## Ca3Ir4Ge4 (I-43m), neutral Ca vacancy, 33-atom cell
DFT (PBEsol) results
density of electronic states g(E) within roughly 0.4 eV on either side of the Fermi level: 0.444 states/eV per atom

## Mg2Rh5B4 (Fmmm)
DFT (PBEsol) results
density of electronic states g(E) within roughly 0.4 eV on either side of the Fermi level: 0.310 states/eV per atom
G_H: 79.34 GPa
aggregate Young's modulus Y (VRH): 207.2 GPa
Hill-averaged Poisson ratio: 0.306

## Y6Te3Se2 (C2/m)
HSE12 results
density of electronic states g(E) within roughly 0.4 eV on either side of the Fermi level: 0.434 states/eV per atom

## Ni2AuGa (P4/mmm), neutral Au-on-Ni antisite, 32-atom cell
MS1 results
density of electronic states g(E) within roughly 0.4 eV on either side of the Fermi level: 0.439 states/eV per atom

## Fe13Co2Ni (P4/mmm), Pd substituting for Co (site 1 of 2), 1 in 4
r2SCAN+rVV10 results
density of electronic states g(E) within roughly 0.4 eV on either side of the Fermi level: 0.504 states/eV per atom
near-E_F spin polarization: -46.94 %
total magnetic moment per cell: 78.97 μ_B
highest spin magnetic moment among all atomic sites: 2.962 μ_B

## YRhInGa4 (P4/mmm), point defect Sn_{Ga}, 1/16 substitution
SCAN+rVV10 results
density of electronic states g(E) within roughly 0.4 eV on either side of the Fermi level: 0.294 states/eV per atom

## BaAg2CuF8 (I-4)
DFT (PBEsol) results
density of electronic states g(E) within roughly 0.4 eV on either side of the Fermi level: 0.282 states/eV per atom
near-E_F spin polarization: 27.58 %
highest spin magnetic moment among all atomic sites: 0.557 μ_B

## Ca2VIr3 (P6_3/mmc), point defect Mo_{V}, 1/6 substitution
MS-B86bl results
density of electronic states g(E) within roughly 0.4 eV on either side of the Fermi level: 0.711 states/eV per atom

## LaIrAl6 (P4/mmm)
HISS results
density of electronic states g(E) within roughly 0.4 eV on either side of the Fermi level: 0.254 states/eV per atom

## Nb2Pd9Sb (P4/mmm), neutral point defect Vac_{Pd} (site 2 of 4), 24-atom supercell
DFT-LDA results
density of electronic states g(E) within roughly 0.4 eV on either side of the Fermi level: 0.737 states/eV per atom

## ScIrCoB2 (I-4m2), neutral point defect Vac_{B}, 25-atom supercell
AM05 results
density of electronic states g(E) within roughly 0.4 eV on either side of the Fermi level: 0.584 states/eV per atom

## Cs2TaI6 (Fm-3m), point defect Te_{I}, 1/24 substitution
TPSS results
density of electronic states g(E) within roughly 0.4 eV on either side of the Fermi level: 0.674 states/eV per atom